crystal	system	method	remark	result
subsurface O interstitial in Si-terminated C49-TiSi2(021)	axes a < c < b, 1.2 O atoms/nm², most stable site up to 2.37 Å deep	rev-vdW-DF2	the real surface would probably be partly covered by its own adatoms; metastable, as a structure with a displaced host atom lies lower	largest displacement of a host atom 0.79 Å; strain energy of the host lattice 0.87 eV
the transition state for diffusion of F into the Co/Si-terminated CoSi2(110) surface	the most weakly bound atom of an adsorbed layer of 4.9 F atoms/nm² (4 per cell), with the others left on the surface, between its most stable site on the surface and that up to 2.15 Å deep	rev-vdW-DF2	-	largest displacement of a host atom (in the cell, from all its F atoms together) 0.71 Å; strain energy of the host lattice (in the cell, from all its F atoms together) 3.12 eV
atomic H on the Si-terminated hexagonal MoSi2(10-11) surface	weakest-bound H at 9.8 atoms/nm² (7/cell), most stable site, others still adsorbed	rev-vdW-DF2	-	largest displacement of a host atom (in the cell, from all its H atoms together) 0.34 Å; strain energy of the host lattice (in the cell, from all its H atoms together) 0.89 eV
saddle point for F migration into the Ru(10-10) surface	1.4 F/nm², most stable subsurface site at depth ≤ 2.15 Å ↔ most stable site at depth 2.15–4.3 Å	rev-vdW-DF2	-	largest displacement of a host atom 0.64 Å; strain energy of the host lattice 3.41 eV